First-principles data

r²SCAN run on Mn2Pd2Pt (space group Immm) finished: nearest-neighbour bond length d(Mn–Pd) = 2.68 angstrom, nearest-neighbour bond length d(Mn–Pt) = 2.73 angstrom
r²SCAN run on BaCaGa4 (space group Immm) finished: Ga–Ga nearest-neighbor distance = 2.49 angstrom, nearest-neighbour bond length d(Ca–Ga) = 3.45 angstrom, nearest-neighbour bond length d(Ba–Ga) = 3.47 angstrom
r²SCAN+rVV10 run on IBrCl2 (space group P-1) finished: nearest-neighbour bond length d(I–Cl) = 2.40 angstrom, nearest-neighbour bond length d(I–Br) = 2.52 angstrom
r²SCAN run on Ta3NbGa2C2 (space group P3m1) finished: nearest-neighbour bond length d(Ta–C) = 2.17 angstrom, nearest-neighbour bond length d(Nb–C) = 2.19 angstrom, nearest-neighbour bond length d(Ta–Ga) = 2.81 angstrom
r²SCAN+rVV10 run on trimethylamine borane (space group R3m) finished: nearest-neighbour bond length d(C–H) = 1.09 angstrom, nearest-neighbour bond length d(H–B) = 1.22 angstrom, nearest-neighbour bond length d(C–N) = 1.48 angstrom
r²SCAN run on Sr2Pd5Ga3 (space group Ibam) finished: nearest-neighbour bond length d(Pd–Ga) = 2.49 angstrom, nearest-neighbour bond length d(Sr–Pd) = 3.23 angstrom
r²SCAN run on Ca2TiPt3Si4 (space group P-4m2) finished: nearest-neighbour bond length d(Pt–Si) = 2.42 angstrom, nearest-neighbour bond length d(Ti–Si) = 2.54 angstrom, nearest-neighbour bond length d(Ca–Si) = 3.13 angstrom
r²SCAN run on Ca3Au9Sn2 (space group Immm) finished: Au–Au nearest-neighbor distance = 2.67 angstrom, nearest-neighbour bond length d(Au–Sn) = 2.80 angstrom, nearest-neighbour bond length d(Ca–Au) = 3.15 angstrom
r²SCAN run on ZrNb2Ga4 (space group I4/mmm) finished: Ga–Ga nearest-neighbor distance = 2.58 angstrom, nearest-neighbour bond length d(Nb–Ga) = 2.75 angstrom, nearest-neighbour bond length d(Zr–Ga) = 2.83 angstrom
r²SCAN run on CoIrSn4 (space group P4/mmm) finished: nearest-neighbour bond length d(Co–Sn) = 2.67 angstrom, nearest-neighbour bond length d(Ir–Sn) = 2.75 angstrom
r²SCAN run on ZrZn2Ga (space group P4/mmm) finished: Zn–Zn nearest-neighbor distance = 2.82 angstrom, nearest-neighbour bond length d(Zr–Ga) = 2.82 angstrom
r²SCAN+rVV10 run on BaAuP (space group P213) finished: nearest-neighbour bond length d(Au–P) = 2.47 angstrom, nearest-neighbour bond length d(Ba–P) = 3.18 angstrom
r²SCAN+rVV10 run on Rb2NbI5Br (space group I4mm) finished: nearest-neighbour bond length d(Nb–Br) = 2.51 angstrom, nearest-neighbour bond length d(Nb–I) = 2.74 angstrom, nearest-neighbour bond length d(Rb–I) = 3.90 angstrom
r²SCAN run on Sc2Cu2Sn (space group P4/mbm) finished: Cu–Cu nearest-neighbor distance = 2.48 angstrom, nearest-neighbour bond length d(Sc–Cu) = 2.73 angstrom, nearest-neighbour bond length d(Cu–Sn) = 2.82 angstrom
r²SCAN+U+rVV10 run on TlMgMnCl6 (space group P-3) finished: nearest-neighbour bond length d(Mg–Cl) = 2.41 angstrom, nearest-neighbour bond length d(Mn–Cl) = 2.43 angstrom, nearest-neighbour bond length d(Tl–Cl) = 2.65 angstrom
r²SCAN run on Hg2CdF6 (space group P42/mnm) finished: nearest-neighbour bond length d(Cd–F) = 2.21 angstrom, nearest-neighbour bond length d(Hg–F) = 2.26 angstrom
r²SCAN run on Ga2Al5 (space group C2/c) finished: Al–Al nearest-neighbor distance = 2.77 angstrom, nearest-neighbour bond length d(Ga–Al) = 2.77 angstrom
r²SCAN run on CaZn2(O2)(PO4)2 (space group C2/c) finished: O–O nearest-neighbor distance = 1.20 angstrom, nearest-neighbour bond length d(P–O) = 1.52 angstrom, nearest-neighbour bond length d(Zn–O) = 1.91 angstrom, nearest-neighbour bond length d(Ca–O) = 2.25 angstrom
r²SCAN+rVV10 run on CsHg2AuBr8 (space group P-1) finished: nearest-neighbour bond length d(Au–Br) = 2.46 angstrom, nearest-neighbour bond length d(Hg–Br) = 2.47 angstrom, nearest-neighbour bond length d(Cs–Br) = 3.54 angstrom
r²SCAN run on Y3MgAgAu2Cd2 (space group Amm2) finished: nearest-neighbour bond length d(Mg–Ag) = 2.72 angstrom, nearest-neighbour bond length d(Ag–Cd) = 2.81 angstrom, nearest-neighbour bond length d(Mg–Au) = 2.87 angstrom, nearest-neighbour bond length d(Y–Au) = 3.04 angstrom
r²SCAN run on Ag6Zn3Ga2 (space group P-1) finished: nearest-neighbour bond length d(Zn–Ga) = 2.53 angstrom, nearest-neighbour bond length d(Ag–Ga) = 2.69 angstrom
r²SCAN run on YSc2Ni2 (space group P4/mbm) finished: Ni–Ni nearest-neighbor distance = 2.53 angstrom, nearest-neighbour bond length d(Sc–Ni) = 2.75 angstrom, nearest-neighbour bond length d(Y–Ni) = 2.84 angstrom
r²SCAN run on Li4Ca3Sn2N6 (space group C2/m) finished: nearest-neighbour bond length d(Li–N) = 1.92 angstrom, nearest-neighbour bond length d(Sn–N) = 2.02 angstrom, nearest-neighbour bond length d(Ca–N) = 2.43 angstrom
r²SCAN run on FeOsZn (space group P4/nmm) finished: nearest-neighbour bond length d(Fe–Zn) = 2.62 angstrom, Os–Os nearest-neighbor distance = 2.62 angstrom